Simulation summary

We ran ωB97M-V//ωB97X-D3(BJ) on electron ionization of gaseous Te(NH₂)₂ with neutral loss of Te(NH₂) to leave NH₂⁺ and 2 free electrons (remark: not checked against measurements) and found that its thermochemical onset at 0 K is 13.39 eV.
We ran PBE0-D3(BJ)//ωB97X-D3(BJ) on the gas-phase dissociative ionization e⁻ + TaF5(PH3) → TaF4(PH3)⁺ + F + 2 e⁻ (remark: not checked against measurements) and found that its thermochemical onset at 0 K is 12.60 eV.
We ran ωB97M-V//ωB97X-D3(BJ) on the gas-phase dissociative ionization e⁻ + InH2(NHtBu) → InH2 + NHtBu⁺ (rearranged) + 2 e⁻ (remark: not checked against measurements) and found that its thermochemical onset at 0 K is 7.95 eV.
We ran B2GP-PLYP-D3(BJ)//ωB97X-D3(BJ) on the gas-phase ion-pair formation e⁻ + Sn(OtBu) → Sn⁻ + OtBu⁺ (rearranged) + e⁻ (remark: not checked against measurements) and found that its thermochemical onset at 0 K is 8.04 eV.
We ran ωB97M-V//ωB97X-D3(BJ) on the gas-phase dissociative electron attachment e⁻ + InEt2 → InEt + C2H5⁻ (remark: not checked against measurements) and found that its thermochemical onset at 0 K is 1.17 eV.
When the gas-phase dissociative electron attachment e⁻ + AlCl3(NMe3) → AlCl2(NMe3) + Cl⁻ is calculated with ωB97M-V//ωB97X-D3(BJ) (remark: not checked against measurements), the thermochemical onset at 0 K is 1.95 eV.
When ion-pair production in the gas phase (e + CF₃CHFCHF₂ → CHF₂CFCF₃⁺ + H⁻ + e) (parent molecule: 1,1,1,2,3,3-hexafluoropropane) is calculated with r2SCAN-D4//ωB97X-D3(BJ) (remark: not checked against measurements), the thermochemical onset at 0 K is 13.15 eV.
We ran B2GP-PLYP-D3(BJ)//ωB97X-D3(BJ) on the gas-phase dissociative electron attachment e⁻ + WHF → WH + F⁻ (remark: not checked against measurements) and found that its thermochemical onset at 0 K is 2.33 eV.
We ran B2GP-PLYP-D3(BJ)//ωB97X-D3(BJ) on the gas-phase ion-pair formation e⁻ + MoH2Cl4 → MoHCl4⁺ (rearranged) + H⁻ + e⁻ (remark: not checked against measurements; the neutral has a lower form) and found that its thermochemical onset at 0 K is 9.24 eV.
We ran B2GP-PLYP-D3(BJ)//ωB97X-D3(BJ) on the gas-phase ion-pair formation e⁻ + NEtMe2 → NEtMe⁺ (rearranged) + CH3⁻ + e⁻ (parent molecule: ethyldimethylamine) (remark: not checked against measurements) and found that its thermochemical onset at 0 K is 8.37 eV.
When electron-impact dissociative attachment of SCl₂ gas forming SCl and Cl⁻ is calculated with ωB97M-V//ωB97X-D3(BJ) (remark: not checked against measurements), the thermochemical onset at 0 K is -0.96 eV.
When the gas-phase dissociative ionization e⁻ + Cu(OMe)2 → Cu(OMe) + OCH3⁺ (rearranged) + 2 e⁻ is calculated with CCSD(T)//ωB97X-D3(BJ) (remark: not checked against measurements), the thermochemical onset at 0 K is 9.70 eV.
We ran r2SCAN-D4//ωB97X-D3(BJ) on the gas-phase dissociative ionization e⁻ + Cu(OtBu) → Cu + OtBu⁺ (rearranged) + 2 e⁻ (remark: not checked against measurements) and found that its thermochemical onset at 0 K is 8.58 eV.
We ran r2SCAN-D4//ωB97X-D3(BJ) on ion-pair production in the gas phase (e + LaF₂ → LaF⁺ + F⁻ + e) (remark: not checked against measurements) and found that its thermochemical onset at 0 K is 8.90 eV.
We ran r2SCAN-D4//ωB97X-D3(BJ) on the gas-phase dissociative electron attachment e⁻ + Ta(NMe2) → Ta + NMe2⁻ (remark: not checked against measurements; an atom's spin-orbit lowering may be too small) and found that its thermochemical onset at 0 K is 3.30 eV.
We ran PBE0-D3(BJ)//ωB97X-D3(BJ) on the gas-phase dissociative ionization e⁻ + Hf(OEt)2 → Hf(OEt) + OEt⁺ (rearranged) + 2 e⁻ (remark: not checked against measurements) and found that its thermochemical onset at 0 K is 11.37 eV.